DFT results

## MgPb₄Te₂S₂Se [#12]
HSE06 hybrid DFT results
remark: doubtful: the cell and its end members may not have kept one structure
energy of mixing ΔE_mix (reference states: MgPb₄S₄Se and MgPb₄Te₄Se, both in space group C2/m): 36.06 meV/atom